First-principles data

Within G0W0 with spin-orbit coupling, Cs₃Bi₂V₃O₁₂ (space group R3c) is found to have a calculated Eg of 4.8 eV.
Within DFT-HSE06, NaWO₂N (space group C2/c) is found to have a calculated Eg of 4.1 eV.
Ga₂GeTe (space group Pmc2₁) was studied in G0W0 with spin-orbit coupling, where its calculated Eg equals 0.9 eV.
Zn3In2F8 (space group C2/m) was studied in DFT-HSE06, where its calculated Eg equals 3.5 eV.
Ba₂SrPbTe₄ (space group Pmma) was studied in DFT-HSE06, where its calculated Eg equals 2.2 eV.
Within DFT-HSE06, K₃Pb₅ThF₁₇ (space group Pm) is found to have a calculated Eg of 5.6 eV.
ScTeS (space group P-1) was studied in DFT-HSE06, where its calculated Eg equals 1.1 eV.
Within DFT-r2SCAN, SiAs₃ (space group R-3m) is found to have a calculated Eg of 0.6 eV.
Within DFT-r2SCAN, Pb4Lu2O7 (space group Ima2) (no spin) is found to have a calculated Eg of 2.2 eV.
Within DFT-r2SCAN, KNa₂Pb₃Mg₃In₃Se₁₂ (space group Imma) is found to have a calculated Eg of 0.1 eV.
Within DD-r2SCANH with spin-orbit coupling, RbTaO₃ (space group Fd-3m) is found to have a calculated Eg of 5.7 eV.
Within DFT-HSE06, ZnHf₂Zr₃Ta₂O₁₆ (space group P1) is found to have a calculated Eg of 5.0 eV.
Within DFT-r2SCAN, NdRhSn (space group P-62m) (remark: 4f levels left out) is found to have a calculated Eg of 0.0 eV.
Cu2CdP8 (space group P-1) was studied in DFT-HSE06, where its calculated Eg equals 1.2 eV.
CuBe₂BS₄ (space group Pmn2₁) was studied in DFT-HSE06, where its calculated Eg equals 3.7 eV.
Within DFT-r2SCAN, Na₂LiAu₂Sn₂ (space group P-4m2) is found to have a calculated Eg of 0.0 eV.
Al₃AsSe₂S (space group Cm) was studied in r2SCAN+rVV10, where its calculated Eg equals 2.1 eV.
ScSbTe₃ (space group C2/c) was studied in DFT-HSE06, where its calculated Eg equals 1.0 eV.
Within DD-r2SCANH with spin-orbit coupling, Ba₂Ca₂Sb₂O (space group I4/mmm) is found to have a calculated Eg of 1.0 eV.
Within G0W0 with spin-orbit coupling, Sr₂Ge (space group Fm-3m) is found to have a calculated Eg of 1.0 eV.
Within r2SCAN+rVV10, NbRhGe (space group P-62m) is found to have a calculated Eg of 0.0 eV.
Within DFT-HSE06, Hf2ON2 (space group P1) is found to have a calculated Eg of 3.1 eV.
Within DFT-HSE06, OsAsS (space group P21) is found to have a calculated Eg of 2.1 eV. In experiments on OsAsS (P21/c), the optical gap is 1.3 eV (298 K, approximate, diffuse reflectance).
Within DD-RSH-CAM, Si₃₁C₃₃ (space group P3m1) is found to have a calculated Eg of 2.8 eV.